Computed values

compound & space group & system & theory & remark & substitution energy [eV] \\
\hline
Mo3VSe7Te & Cm & I substituting for Se (site 3 of 5), 1 in 28 & PET-OMat-S (machine-learned potential) & doubtful: it includes the strain energy of another functional's geometry & 0.94 \\